Calculated properties

Compound	Space group	Functional	Electronic permittivity	Ionic permittivity	Refractive index	Birefringence	Reflectance below the gap	Electronic polarisability [Å³ per formula unit]
LaMnTeO6	C2/c	r2SCAN+U and HSE06	3.83	11.9	1.96	0.181	0.105	14.2